clean Mo(110) vs. a-Si3N4 bearing 4.3 NH2/nm² and 4.3 NH/nm², initial uptake of MoCl5 after the inhibitor butanal (100 Pa; a full layer wherever it stays), at 10 Pa precursor / transition-state theory on rev-vdW-DF2//r²SCAN+rVV10 (no better than guessing on published processes) (remark: this method missed its lab check on sticking probabilities; first steps on ideal surfaces, not a film's selectivity; one patch of a glass that a learned potential made; the slab has a lower form; this approach missed its lab check on selectivity; uptake on Mo(110) is rough; uptake on Si3N4 may be too high) / log10 of the uptake rate on Mo(110) over that on Si3N4 (250 °C): -6.5